First-principles data

In experiments on Na2S4O6(H2O)2 (phase not stated), the formation enthalpy is -550 kcal/mol (298 K). When Na2S4O6·2H2O (C2) is calculated with r2SCAN+rVV10, the E_f is -1.32 eV atom⁻¹.